First-principles data

Compound & Symmetry & Method & Result \\
\hline
Si1 Ta1 V1 & P4/nmm & DFT (PBEsol) & volume 14.3 Å³ per atom \\
Hf2Zr2Co2In5 & P2/m & rev-vdW-DF2 & N(E) within ~0.4 eV of E_F 0.552 states/eV per atom \\